Simulation summary

formula, symmetry, system, functional, result
orthorhombic BONH2, P2_12_12_1, -, HSE06+D3, magnetization M 0.00 Bohr magnetons per atom
monoclinic strontium praseodymium niobium oxide Sr2Pr3Nb3O14, C2, -, "r2SCAN with the gap of HSE06, with independent particles", imaginary refractive index k of the film at 193 nm 1.13; film refractive index at 193 nm 2.18
Be3Si6H8F6, C2, -, r²SCAN, theoretical Kane parameter Ep for the transition across the lowest direct bandgap 0.03 eV
Li2MgCrRe2B6P12, Cm, temperature: 300, HSE, "HSE06 BTE lattice thermal conductivity κL in the best-conducting direction at 300 K 15.86 W/mK; average lattice thermal conductivity without isotope scattering at 300 K from the Boltzmann transport equation using HSE06 11.63 W/mK; fractional four-phonon scattering rate Γ4/Γ_tot of heat-carrying phonons at 300 K from the HSE06 Boltzmann transport equation (BTE) 8.1 %; phonon mean free path at 50% cumulative lattice thermal conductivity at 300 K (BTE, HSE06) 57.1 nm; κL along a at 300 K (HSE06, BTE) 15.86 W/mK; phononic thermal conductivity κph parallel to the crystallographic b axis at 300 K from the BTE at the HSE06 level 15.35 W/mK"